Simulation summary

a trigonal IrGe4(0001)/fcc Au(111) junction was studied in r²SCAN+rVV10, where its work of separation (WoS) equals 2.11 J m-2, its minimum interfacial distance equals 2.51 angstrom and its contact potential difference equals -0.723 eV.
cubic CoSi(110) on top of cubic InP(110) was studied in r²SCAN+rVV10 with HSE06 band edges (remark: this method failed a lab check: a barrier's change between two metals on one substrate), where its Schottky barrier to the conduction band equals 0.207 eV and its Schottky barrier to the valence band equals 1.17 eV.
P6/mmm ScB2(11-20) on I4/mmm Ba4As2O(001) was studied in r²SCAN+rVV10 (remark: this method failed a lab check: work of separation), where its work of separation (WoS) equals 1.08 J m-2.
a cubic CsH(110)/tetragonal CuInS2(110) junction was studied in r²SCAN+rVV10, where its work of separation (WoS) equals 1.04 J m-2, its minimum interfacial distance equals 1.77 angstrom and its interface dipole equals -1.86 eV.
a TiAl(101)/BaF2(111) stack was studied in r²SCAN+rVV10 (remark: this method failed a lab check: a work of adhesion's change between two substrates), where its interfacial cleavage energy equals 0.740 J m-2, its work of adhesion (capped at twice the metal surface energy) equals 0.743 J m-2 and its contact angle equals 130 °.
Pnma SrHfO3(101) on P42/nmc HfO2(001) was studied in r²SCAN+rVV10 with HSE06 band edges, where its VBO (SrHfO3 − HfO2) equals 1.36 eV and its CBO (SrHfO3 − HfO2) equals 0.797 eV.
an orthorhombic Ti9Se2(010)/trigonal TiS2(0001) junction was studied in r²SCAN+rVV10, where its minimum interfacial distance equals 2.42 angstrom and its interface dipole equals -1.87 eV.
Pm-3m LaPd3(100) on Pm-3m TiRu(110), fit 2 was studied in r²SCAN+rVV10, where its work of separation (WoS) equals 3.84 J m-2, its minimum interfacial distance equals 2.61 angstrom and its contact potential difference equals 0.169 eV.